Calculated properties

DFT-r2SCAN predicts that orthorhombic Ga6PtRu5 (Immm, no. 71) has a CIELAB lightness L* of 70, an a* of -6, a yellowness (b*) of -3 and a chroma in the CIE L*a*b* colour space of 7. r2SCAN with spin–orbit coupling gives monoclinic diantimony trisulfide (P21/c, no. 14) a band gap E_g including spin-orbit coupling (r2SCAN) of 1.76 eV. In experiments on Sb2S3 (Pnma), the band gap is 1.62 eV. DFT-r2SCAN gives cubic AlMg2La (F-43m, no. 216) a minimum lanthanum–aluminum bond distance d_min of 3.16 Å, a minimum lanthanum–magnesium bond distance d_min of 3.16 Å and a distance between nearest magnesium atoms of 3.16 Å. DFT-r2SCAN gives Pa2AmO7 (R-3m) a ΔH_f of -3.6 eV/atom. r2SCAN+rVV10 predicts that monoclinic SnLiCsCl4 (P21/m, no. 11) has an energy above the ground-state hull of 45 meV/atom, a crystal binding energy relative to isolated atoms of 3.38 eV/atom, a density ρ of 3.35 g/cc and an E_form (SOC) of -1.790 eV/atom. r2SCAN+rVV10 predicts that monoclinic Cs3HIBr (P21/m, no. 11) has a mean Bader basin volume V_Bader of Cs of 40.5 Å^3, a mean Bader basin volume V_Bader of H of 18.0 Å^3, a mean Bader basin volume V_Bader of I of 63.6 Å^3 and a mean Bader basin volume V_Bader of Br of 46.6 Å^3. DFT-r2SCAN gives monoclinic Al2CuLa2 (C2/m, no. 12) an elastic tensor component C11 of 99.2 GPa, an elastic tensor component C12 of 31.2 GPa, an elastic tensor component C13 of 41.9 GPa, an elastic tensor component C22 of 89.6 GPa, an elastic tensor component C23 of 25.4 GPa and an elastic tensor component C33 of 78.1 GPa. r2SCAN+rVV10 predicts that rhombohedral Sn3Y8AsTe4 (R-3m, no. 166) has a Te 5p partial density of states at the Fermi level per eV per Te atom of 0.053. r2SCAN+rVV10 predicts that orthorhombic Ca4SbNTe (Cmcm, no. 63) has a m_e*[001] of 0.25 m₀, an electron effective mass along a of 0.25 m₀ and a m_e* along b of 1.1 m₀. r2SCAN+rVV10 gives triclinic C18H20CuN2O4 (P-1, no. 2) an energy above the ground-state hull of 229 meV/atom, a crystal binding energy relative to isolated atoms of 4.85 eV/atom and a density ρ of 1.68 g/cc. DFT-r2SCAN gives orthorhombic CuRb3Ge4 (Pmmn, no. 59) an average Bader charge of Rb of 0.76 e, an average Bader charge of Cu of -0.17 e and an average Bader charge of Ge of -0.53 e. DFT-r2SCAN predicts that La2MgPd2 (P4/mbm) has a ΔH_f of -0.7 eV/atom.